Computed values

In experiments on RuO2 (rutile, P42/mnm), the band gap is 0 eV (metallic, no gap).
Task: estimate the r2SCAN+DMFT on the frontier bands at 600 K, paramagnetic result for ruthenium oxide (P42/mnm) (bands: r2scan, kelvin: 600).
Answer: paramagnet's gap by DMFT on the frontier bands 0.0 eV

Task: estimate the r2SCAN result for K2Hg3O4 (C2/m).
Answer: magnetic moment 0.0 μB/atom